{"formula": "rhombohedral MgSbSe₃", "sg": "#148", "xc": "PET-MAD-S 1.6+D3(BJ) (machine-learned potential)", "single-crystal elastic constant C44 [GPa]": 14.13, "ν_VRH": 0.240}